First-principles data

ZnNiCa (C2/m, #12) | r²SCAN | mean Bader basin volume (Ca) 14.8 Å³ | mean Bader basin volume (Ni) 20.1 Å³ | mean Bader basin volume (Zn) 23.2 Å³